Q: What does r2SCAN+rVV10 give for Sr10Bi4O3 in I4/mmm?
A: The mean atomic volume is 29.0 Å3/atom.

Task: estimate the r²SCAN result for BaLa2Ru in Pmmn.
Answer: mean atomic volume 38.8 Å3/atom